Formula; Case; Theory; Remark; Result
α-cristobalite SiO2(101) with 4.9 single silanols per nm²; "reaction O-H* + Cu(dmap)2 → O-Cu(dmap)* + Hdmap (first ligand exchange; dmap = 1-dimethylamino-2-propoxo), 1.63 nm² cell"; r²SCAN+rVV10; -; "d(H–O) at the TS (bond formed) 1.14 angstrom; d(Cu–O) at the TS (bond formed) 2.42 angstrom; TS bond length of the O–H bond that is cleaved 1.28 angstrom; TS bond length of the Cu–O bond that is cleaved 1.99 angstrom; TS bond length of the Cu–N bond that is cleaved 2.04 angstrom; lower bound on the imaginary frequency of the transition state 195 cm^-1"
non-crystalline HfO₂ with 6.7 surface OH groups per square nanometer; "reaction Si(nBu)(OH)3 → C4H11O3Si* + H* (by O-H scission; Si(nBu)(OH)3 = butyltrihydroxysilane), 1.19 nm² cell"; r²SCAN+rVV10; "one patch of a glass that a learned potential made; other bonds change too"; "dTS(H–O) of the bond formed in the reaction 1.18 angstrom; dTS(O–Hf) of the bond formed in the reaction 2.40 angstrom; dTS(O–H) of the bond cleaved in the reaction 1.23 angstrom; lower bound on the imaginary frequency of the transition state 259 cm^-1"